Calculated properties

the gas-phase dissociative ionization e⁻ + GaMe2Cl → GaMeCl⁺ + CH3 + 2 e⁻ by ωB97M-V//ωB97X-D3(BJ) (remark: not checked against measurements) -> 0 K thermochemical threshold energy 10.16 eV
Ti(NH3)Cl2 adsorbed on the N/Ti-terminated TiN(100) surface by RPBE//rev-vdW-DF2 (remark: the same calculation in rev-vdW-DF2 missed its lab check) -> reaction energy to form it from solid titanium and gaseous HCl, NH3 and H2 -3.37 eV
AlN (space group P6_3mc, hexagonal), wurtzite, (10-10)[-12-10] shear, all other stress components relaxed by DFT-r2SCAN -> ΔV/V_0 at shear strain γ = 1.4% 0.0 %, ΔV/V_0 at shear strain γ = 3.5% 0.0 %, ΔV/V_0 at shear strain γ = 7% -0.1 %, ΔV/V_0 at shear strain γ = 10.5% -0.3 %, ΔV/V_0 at shear strain γ = 14% -0.7 %, ΔV/V_0 at shear strain γ = 17.5% -1.2 %
t-HfO2:Mg (P42/nmc) with 6.25% Mg on the cation sublattice and 3.12% charge-compensating V_O on the O sublattice, ε_xx = ε_yy = +2% referred to the polar phase's (111) plane, this phase's own lowest-energy orientation, one SQS realization, Hf30Mg2O62 by r²SCAN+rVV10 (remark: the tetragonal cell is distorted, and is tetragonal only on average) -> volume per cation 33.26 Å^3, σ_in-plane, mean (+ tensile, − compressive) 4.0 GPa
Al vacancy complexed with substitutional O on the N site at the 180° (11-20) domain wall in wurtzite AlN, armchair inversion domain wall kept flat as it moves, net defect charge -2, positions (0.333, 0.667, 0) and (0.333, 0.667, -0.5) in the non-polar parent unit cell, 107 Å² of wall per defect pair by PBEsol on r²SCAN+rVV10 geometries (remark: not checked against measurements) -> total barrier to moving the same area of domain wall with no defect present 1.873 eV
amorphous 10:1:1 indium-gallium-zinc oxide, In atom (bonded to 5 O; 2.56 Å from the defect) at an O vacancy (charge +2; the missing O was bonded to 4 In; nearest metals In at 2.2 Å, In at 2.5 Å, In at 2.6 Å, In at 2.6 Å and In at 3.7 Å) by HSE06 on r²SCAN geometries (remark: such values missed their lab check, which had only other elements; a learned potential made the glass) -> ¹¹⁵In quadrupole coupling C_Q (eQV_zz/h) -192 MHz
polar orthorhombic Hf0.5Zr0.5O2 (space group 29) with cation-site Al at 6.25% and compensating O vacancies on 1.56% of the O sublattice, ε_xx = ε_yy = -2% referred to the polar phase's (111) plane, this phase's own lowest-energy orientation, one SQS realization, Hf15Zr15Al2O63 by r²SCAN+rVV10 (remark: not checked against measurements; the best-oriented polar phase is strongly distorted) -> short lattice constant of the pseudocubic cell 5.026 Å, intermediate pseudocubic lattice constant 5.045 Å, long-axis lattice parameter of the pseudocubic cell 5.216 Å
reaction Al(CH3)2* + TaBr5* → Al(CH3)2Br* + TaBr4* on the Al-terminated Al3Ta(110) surface by harmonic transition-state theory on optB88-vdW//rev-vdW-DF2 (remark: the same calculation in rev-vdW-DF2 missed its lab check on barriers; a lower minimum lies just before the saddle) -> 200 °C forward rate constant per site at unit coverages, log10(k/s⁻¹) 13.0, 300 °C forward rate constant per site at unit coverages, log10(k/s⁻¹) 13.1, 400 °C forward rate constant per site at unit coverages, log10(k/s⁻¹) 13.1
amorphous InGaZnO4 of low density (5.53 g/cm³), O atom (of a hydroxyl; neighbours In at 2.19 Å (which has 5 O), In at 2.30 Å (6 O); H at 0.970 Å; 0.97 Å from the defect) at interstitial H (charge -1; as a hydroxyl; nearest metals In at 2.5 Å, In at 2.7 Å, Ga at 2.9 Å, In at 3.0 Å and Ga at 3.0 Å) by DFT-r2SCAN (remark: such values missed their lab check; a learned potential made the glass; it may ionize in a larger cell; metals trap two of the electrons, and in HSE06 such forms are almost never as stable as charge +1; the sign means little, as η is near 1) -> ¹⁷O NMR quadrupolar coupling parameter C_Q -6.42 MHz, η_Q 0.92
gaseous ZnMeF, name: fluoro(methyl)zinc by ωB97M-V without VV10//ωB97X-D3(BJ) (remark: not checked against measurements) -> electronic contribution to the mean static polarizability 5.45 Å^3
gaseous [CuI]2, name: copper monoiodide dimer by PBE0-D3(BJ)//ωB97X-D3(BJ) (remark: not checked against measurements; probably a little low, as the bonds to iodine come out too short) -> E(neutral) − E(anion) with both at the neutral equilibrium geometry 0.71 eV, VDE of the anion after isomerisation 2.30 eV
reaction Al(CH3CH(CH3)O)(N(CH3)2)2* → Al(CH3CH(CH3)O)(N(CH3)2)* + N(CH3)2* on Al-terminated γ-TiAl(110) by r²SCAN+rVV10//rev-vdW-DF2 (remark: the same calculation in rev-vdW-DF2 missed its lab check; the slab's lower magnetic state isn't used) -> forward barrier E_a,fwd, referenced to the adsorbed reactant 0.77 eV, transition-state energy relative to the gas-phase reactant -2.59 eV
CuAu-ordered Ga0.5Al0.5As, Au_Ga center, ordered alloy by G₀W₀@r²SCAN + r²SCAN relaxation energies (remark: spin-orbit coupling matters here, and is left out; less sure for a partly filled d or f shell; not converged with the cell's size; not checked against measurements) -> (-2/-1) double acceptor level above the valence band 1.08 eV
HfCp2Cl2 adsorbed on bare Co(0001), molecular adsorbate, areal density 1.19 nm⁻² by rev-vdW-DF2 (remark: the same calculation in r2SCAN+rVV10 missed its lab check) -> adsorption energy (negative if bound) -1.26 eV
substitutional Ag on the Se site in freestanding 2H-WSe2 monolayer by DFT-HSE06 (remark: not checked against measurements) -> formation energy when neutral (from fcc Ag and solid Se) 3.45 eV
TiSi (space group Pnma), free-standing 0.55 nm diameter [001] nanowire, 8 atoms per repeat, as Ti4Si4 by RPBE on rescaled r²SCAN geometries -> Fermi-level DOS per atom 0.831 states/(eV atom)
wurtzite GaN doped with 33.3% Gd on the cation sites, (0001) film, -2% epitaxial strain, one Ga32Gd16N48 SQS supercell, single-domain state by r²SCAN+rVV10 (remark: not checked against measurements) -> piezoelectric constant e33 1.00 C/m2, piezoelectric constant e31 -0.77 C/m2, piezoelectric constant e15 -0.59 C/m2, effective piezoelectric stress coefficient e31,f of a clamped film -1.26 C/m2
hexagonal GaN, V_Ga center, charge -2, spin 1/2, about Cs symmetry, nucleus: N with 3 Ga at 1.92 to 1.93 Å, with the most spin by DFT-HSE06 -> p-orbital spin population in the atom's PAW sphere 0.543 electrons
gaseous GeMe3(NCO), name: (isocyanato)trimethylgermane by ωB97M-V//ωB97X-D3(BJ) -> N 2p character of the orbital vacated on vertical ionization 40 %, C 2p character of the orbital vacated on vertical ionization 28 %, O 2p character of the orbital vacated on vertical ionization 23 %, r_rms (ionized orbital, vertical ionization) 2.1 Å
phosphorus-doped oxide (PSG) with 1 P per 8 Si (Si32P4O74 cell), one Xe atom, bottleneck of one cell, ring = 8 Si + 8 O, d(bottleneck center–nearest atom) = 1.81 Å in the unperturbed host, guest–host d_min = 2.74 Å for Xe···O by r²SCAN+rVV10 (remark: not checked against measurements; the glass is a bond-switching model) -> energy barrier for permeation from the gas phase to the highest saddle point on the most favourable path through the glass 2.65 eV, diffusion energy barrier ΔE_diff (top of the easiest pathway through the glass, with the lowest-energy site as zero) 2.84 eV, ZPE correction to the activation energy of permeation 0.02 eV
the aqueous cleavage of the Ge-H bond of Ge(SiH3)3-H (a cluster model of SiGe) by F⁻, 3 further explicit waters, etchant at 1 mol/L, direct path with no adduct by PBE0-D3(BJ)/SMD//B3LYP-D4 (remark: this method missed its lab check; the change with temperature is unreliable; a lower path may exist; ωB97M-V's barriers for Ge and SiGe are far above those from measured etch rates) -> log10 of the reaction rate per bond in 1/s from the Eyring equation at 80 °C with 1 M etchant -16.1
CHF3 adsorbate on hydroxylated rutile SnO2(110) with surface densities of 4.7 nm⁻² terminal OH and 4.7 nm⁻² bridging OH, molecular adsorbate, areal density 0.78 nm⁻² by HSE06-D3//r²SCAN+rVV10 (remark: not checked against measurements; depends on the slab's thickness) -> adsorption energy (negative if bound) -0.29 eV
Si(111) with a full layer of H, one on each top Si atom, etch step (*Si)SiF3 + HF(g) + H2O(g) → *SiH + H2O(g) + SiF4(g) (HF breaking the last Si-Si back bond, with H2O as the proton's relay; once the site has reacted with 2 HF), 1.15 nm² supercell by HSE06-D3(BJ)//r²SCAN+rVV10 with a CCSD(T) cluster correction (remark: not checked against measurements; the product probably lies well above its usual form) -> E_rxn, isolated reactants to isolated products -1.01 eV
loss of one H atom from adsorbed CHCCHCCHCHO to the Ru(0001) surface, leaving CHCCHCCHCO* and H* by optB88-vdW//rev-vdW-DF2 (remark: the same calculation in rev-vdW-DF2 missed its lab check) -> forward barrier E_a,fwd, referenced to the adsorbed reactant 0.09 eV, transition-state energy relative to the gas-phase reactant -5.90 eV